Computed values

Crystal; Symmetry; Case; Theory; Result
tetragonal YZrTe; P4/nmm; fixed ScZrTe cell; mBEEF; DOS near E_F (about ±0.2 eV) 0.506 states/eV per atom
orthorhombic tantalum(IV) fluoride; Fmmm; -; r2SCAN+rVV10; theoretical E_g 0.00 eV